First-principles data

Task: estimate the PET-OMat-S (machine-learned potential) result for the (010) ScHf3Pt2 surface (Pmc2_1, #26) (8.1 Å film).
Answer: surface energy 1.7 J/m²

Task: estimate the PBEsol+DMFT result for FeCoSi (P-62m, #189).
Answer: largest lasting moment of a d shell in the paramagnet 1.694 μB and largest instantaneous moment of a d shell 2.216 μB

Task: estimate the HSE06 result for Na2ZrGe2SO6 (P1) (close pair) (remark: doubtful: the reference from which the result counts may be unsound).
Answer: interaction energy of the pair (negative for attraction) 0.296 eV

Q: What does HSE06 give for a neutral Cs_Rb center (site 2 of 2) in ordered Cs0.2Rb0.8F (C2/m, #12) (30-atom cell, from the pure elements)?
A: The formation energy is 0.1 eV.

Task: estimate the vdW-DF-cx result for ordered Ba0.5Sr0.5IrO3 (P3m1, #156) (remark: doubtful: it includes the strain energy of another functional's geometry).
Answer: energy of mixing from BaIrO3 and SrIrO3 in the P63mc structure 8.033 meV/atom

Task: estimate the SCAN+rVV10 result for a nanosheet of γ-InSe (R3m, #160) (1 layer).
Answer: ionization potential 6.2 eV

Q: What does MS-PBEl give for a Nb_Ag center (site 2 of 2) in Ag3PSe4 (Pmn2_1, #31) (1 in 12) (remark: doubtful: it includes the strain energy of another functional's geometry)?
A: The substitution energy is 0.0 eV.

Q: What does r2SCAN give for the (010) MgHgZnS3 surface (Imm2, #44) (4.0 Å film)?
A: The surface energy is 0.4 J/m².

Q: What does LDA give for FePd2Pt2 (Cm, #8)?
A: The density of states within about 0.4 eV of the Fermi level is 1.234 states/eV per atom, the spin polarisation near the Fermi level is -17.34 % and the largest spin moment on one atom is 3.061 μB.

Q: What does HSE06+D3 give for a nanosheet of SrI2 (R-3m, #166) (3 layers)?
A: The ionization potential is 7.3 eV.

Task: estimate the rev-vdW-DF2 result for the (101) BaSr4Ca surface (P4/mmm, #123) (13.3 Å film).
Answer: work function 2.5 eV

Q: What does HSE06 give for RbCrCl3 (C2/c, #15) (remark: not the ground state)?
A: The lattice constant a is 12.44 Å, the lattice constant b is 7.135 Å and the lattice constant c is 12.98 Å.